Calculated properties

At the DFT (r2SCAN) level, tetragonal Nb4N3 (+2.25% [001]/[100] shear strain) shows a mean distance to the nearest neighbour of 2.173 Å, a shortest distance from Nb to its first shell of neighbours of 2.154 Å and a longest distance from Nb to its first shell of neighbours of 2.234 Å.

At the DFT (r2SCAN) level, V2NiRh in Cmcm (+1% uniaxial strain along [100]) shows a longest distance from V to its first shell of neighbours of 2.672 Å and a mean transverse strain of -0.423 %.